{"formula": "BaAgGa3 intermetallic", "sg": "I4mm", "case": "(001)-plane biaxial strain: +2.4%, cell clamped out of plane", "xc": "OFR2", "theoretical band-gap energy [eV]": 0.00}
{"formula": "Ca2H3Br", "sg": "P-3m1", "xc": "HSE", "theoretical band-gap energy [eV]": 2.55}